First-principles data

Rb3Cu2PdBr9 in P-3m1 / r2SCAN+rVV10 / closest Cu–Br contact distance 2.54 Å / closest Pd–Br contact distance 2.57 Å / closest Rb–Br contact distance 3.60 Å
Mn₂O(PO₄) in Pnnm / r2SCAN+U / energy above the ground-state hull 6 meV/atom / D_calc 3.49 g/cm^3
Ca₂PdAu in P2₁/m / r2SCAN meta-GGA / interband part of Im ε(ω) at a photon energy of 3 eV 8.0 / interband part of Im ε(ω) at a photon energy of 5 eV 3.9
Na₃MnSiO₄(BO₃) in P2₁/m / r2SCAN+U / largest magnetic moment from the spin density integrated over an atomic sphere 2.67 μ_B